DFT results

1. Li3Ru4Rh2Si3 (I4/mmm, tetragonal): r²SCAN net magnetic moment 0.00 μB/atom
2. CoFe5O8 (C2/m): HSE volume 10.6 Å³/atom
3. Mn3Ru3SiAs2 (P-62m): r²SCAN largest atomic moment 3.85 μB, magnetisation 1.19 T, size of the spin polarisation at Fermi level 9 %, lead of parallel spins over the best other order 53.7 meV per magnetic atom
4. RbCr2OSe2 (P4/mmm, tetragonal): r²SCAN volume 20.4 Å³/atom